First-principles data

Q: What does DFT-PBEsol give for Ag2O3 (space group Fdd2) (-3% biaxial strain in the (100) plane, other dimensions held)?
A: The energy relative to the unstrained cell is 16.55 meV/atom and the mean in-plane stress, positive in tension is -7.688 GPa.

Q: What does DFT-PBEsol give for GaCdSbS (space group #160) (-1.6% biaxial strain parallel to (11-20))?
A: The energy relative to the unstrained cell is 5.548 meV/atom and the mean in-plane stress, positive in tension is -1.745 GPa.

Q: What does non-SCC DFTB (tight binding) give for SiO<sub>2</sub> (space group #5) (-2.4% biaxial strain parallel to (010))?
A: The energy relative to the unstrained cell is 4.742 meV/atom and the mean in-plane stress, positive in tension is -2.178 GPa.

Task: estimate the BLYP result for In<sub>4</sub>SbPBi<sub>2</sub> (space group #82) (+3% biaxial strain parallel to (001)).
Answer: energy relative to the unstrained cell 9.217 meV/atom and mean in-plane stress, positive in tension 1.223 GPa

Q: What does DFT-PBEsol give for Cu2CaGeTe4 (space group I-42m) (-0.8% biaxial strain in the (100) plane)?
A: The energy relative to the unstrained cell is 0.325 meV/atom and the mean in-plane stress, positive in tension is -0.223 GPa.

Task: estimate the DFT-PBEsol result for Sr<sub>5</sub>BaSi<sub>2</sub>O<sub>10</sub> (space group #42) (-3.6% biaxial strain parallel to (001)).
Answer: energy relative to the unstrained cell 20.55 meV/atom and mean in-plane stress, positive in tension -6.518 GPa

Task: estimate the DFT-PBEsol result for CaF<sub>2</sub> (space group #225) (under uniaxial strain of +2% in the [110] direction, other dimensions fixed).
Answer: energy relative to the unstrained cell 2.215 meV/atom and uniaxial stress, positive in tension 2.617 GPa

Task: estimate the DFT (r2SCAN) result for Al<sub>2</sub>BaSiSe<sub>6</sub> (space group #1) (+2.4% biaxial strain in (010), no Poisson relaxation).
Answer: energy relative to the unstrained cell 6.122 meV/atom and mean in-plane stress, positive in tension 1.410 GPa